| formula | symmetry | theory | lattice constant a [Å] | lattice constant c [Å] | measured |
|---|---|---|---|---|---|
| CrBr3 (chromium tribromide) | R-3 | r²SCAN+U+rVV10 | 6.340 | 18.343 | a = 6.26, c = 18.2 Å (BiI3 type, rhombohedral, hexagonal axes) |